Computed values

According to r²SCANh, CdWN₂ [P6₃mc] has a V/N of 11.8 Å³/atom.
According to r2SCAN, YInS₃ [Pnma] has a rigidity modulus of 21 GPa and a Young modulus of 58 GPa.
According to r²SCAN with the coupling to phonons, Mg₂Rh₅SiB₂ [P4/mbm] has a γ (r2SCAN, with SOC correction if any) of 4.41 mJ/(mol K²).
According to r2SCAN, Mg2CoNb2O8 [C2/c] has a rigidity modulus of 67 GPa and a Young modulus of 176 GPa.